With DFT (r2SCAN), we obtain for a sulfur dopant on an oxygen site paired with a sulfur dopant on an oxygen site in α-quartz SiO$_{2}$ (charge +2, atom: Si with 3 O at 1.58 to 1.59 Å and 1 S at 2.32 Å, 2.3 Å from the defect) a Si Bader charge q (ground state) of 3.12 e and a change in Si Bader charge relative to the perfect crystal of -0.11 e.